DFT results

Within PET-OMAD-S (machine-learned potential), ordered SnSe1.75S0.25 [R3m, no. 160] is found to have a speed of sound (shear waves, polycrystal) of 2.026 km s⁻¹ and a Θ_D (elastic) of 226.5 K.